Ir5In3 [Cmmm] / r2SCAN (remark: metallic, and in good metals electrons carry most of the heat) / ratio of bulk to shear moduli (K/G) 2.64 / longitudinal sound velocity v_L 4.52 km/s / transverse elastic wave velocity v_t 2.27 km/s / mean acoustic wave velocity 2.54 km/s / Debye temperature (Θ_D) 300 K / minimum lattice contribution to the thermal conductivity 0.79 W/m·K
Gd2(C2O4)(HPO3)2·4H2O [P-1] / r2SCAN / mean Gd spin magnetic moment including the spin polarization it induces 7 μ_B
Bi4Mg(P2O7)4 [P1] / r2SCAN / ΔE_hull 70 meV atom⁻¹ / cohesive energy 4.97 eV/atom / mass density 4.39 g/cm3 / spin-orbit-corrected formation energy per atom -2.055 eV/atom
TiTa3Co2 [Fmm2] / r2SCAN / L* value 81 / CIE a* 1 / CIELAB yellow-blue coordinate b* 3 / CIE 1976 a,b chroma 3